First-principles data

| Crystal | Space group | Method | Result |
|---|---|---|---|
| La-Rh-In compound LaRh2In | P4/mmm, No. 123 | r2SCAN meta-GGA | resistivity times mean free path along worst axis 32.1 ×10⁻¹⁶ Ω m² |
| barium iridium nitride Ba2IrN2 | I4/mmm, No. 139 | r2SCAN meta-GGA | resistivity times mean free path along worst axis 34.9 ×10⁻¹⁶ Ω m²; spin polarisation of current 34 % |
| zirconium aluminum tin antimonide Zr10AlSnSb4 | I422, No. 97 | r2SCAN meta-GGA | resistivity times mean free path along worst axis 50.9 ×10⁻¹⁶ Ω m² |
| Mg-Pd-Au compound Mg2Pd3Au3 | Pmmm, No. 47 | r2SCAN meta-GGA | resistivity times mean free path along worst axis 19.1 ×10⁻¹⁶ Ω m² |
| ordered Hf0.5Ti1.5Pd | P4mm, No. 99 | r2SCAN meta-GGA | resistivity times mean free path along worst axis 17.5 ×10⁻¹⁶ Ω m² |
| GeIrO4 | Cmmm, No. 65 | r2SCAN meta-GGA | resistivity times mean free path along worst axis 53.4 ×10⁻¹⁶ Ω m² |
| yttrium zirconium silicide Y2ZrSi2 | P4/mbm, No. 127 | r2SCAN meta-GGA | resistivity times mean free path along worst axis 46.1 ×10⁻¹⁶ Ω m² |
| Ca-Cu-Ag compound CaCu10Ag | Pmmm, No. 47 | r2SCAN meta-GGA | resistivity times mean free path along worst axis 15.3 ×10⁻¹⁶ Ω m² |
| Zr-Au-Al compound Zr3Au2Al7 | R-3m, No. 166 | r2SCAN meta-GGA | resistivity times mean free path along worst axis 32.3 ×10⁻¹⁶ Ω m² |
| Ba3AgIn2 | Cmmm | r2SCAN meta-GGA | resistivity times mean free path along worst axis 48.1 ×10⁻¹⁶ Ω m² |
| Mg-Ta-Ir compound Mg3TaIr4 | P4/mmm, No. 123 | r2SCAN meta-GGA | resistivity times mean free path along worst axis 18.7 ×10⁻¹⁶ Ω m² |
| Mg-Ni compound Mg2Ni7 | C2/m, No. 12 | r2SCAN meta-GGA | resistivity times mean free path along worst axis 11.5 ×10⁻¹⁶ Ω m²; spin polarisation of current 31 % |
| Pd6BP | P-31c, No. 163 | r2SCAN meta-GGA | resistivity times mean free path along worst axis 25.3 ×10⁻¹⁶ Ω m² |
| Sr-Au-Ga-Sn compound SrAuGa2Sn | Imm2, No. 44 | r2SCAN meta-GGA | resistivity times mean free path along worst axis 24.6 ×10⁻¹⁶ Ω m² |
| Ti2Pt2Ag | P4/mbm | r2SCAN meta-GGA | resistivity times mean free path along worst axis 20.1 ×10⁻¹⁶ Ω m²; spin polarisation of current 11 % |
| magnesium rhodium phosphide MgRh2P | Cmcm, No. 63 | r2SCAN meta-GGA | resistivity times mean free path along worst axis 30.0 ×10⁻¹⁶ Ω m² |
| Y8C4Bi | C2/m, No. 12 | r2SCAN meta-GGA | resistivity times mean free path along worst axis 74.3 ×10⁻¹⁶ Ω m²; spin polarisation of current 27 % |
| cobalt iridium telluride Co5IrTe12 | C2/m, No. 12 | r2SCAN+rVV10 | resistivity times mean free path along worst axis 97.5 ×10⁻¹⁶ Ω m² |
| Zr-Ti-Ru compound ZrTiRu | P4/nmm, No. 129 | r2SCAN meta-GGA | resistivity times mean free path along worst axis 25.1 ×10⁻¹⁶ Ω m² |
| vanadium tungsten selenide V2WSe6 | C2/m, No. 12 | r2SCAN+rVV10 | resistivity times mean free path along worst axis 631 ×10⁻¹⁶ Ω m² |
| Ba-Au-Bi compound BaAu2Bi2 | P2_1/m, No. 11 | r2SCAN+rVV10 | resistivity times mean free path along worst axis 89.1 ×10⁻¹⁶ Ω m² |
| Ta3AsSe3 | P6_3/m, No. 176 | r2SCAN meta-GGA | resistivity times mean free path along worst axis 89.0 ×10⁻¹⁶ Ω m² |
| Y6Ru5Pt | Immm | r2SCAN meta-GGA | resistivity times mean free path along worst axis 13.4 ×10⁻¹⁶ Ω m² |
| Sr-Pd-Ga compound Sr2Pd12Ga7 | P-6, No. 174 | r2SCAN meta-GGA | resistivity times mean free path along worst axis 29.5 ×10⁻¹⁶ Ω m² |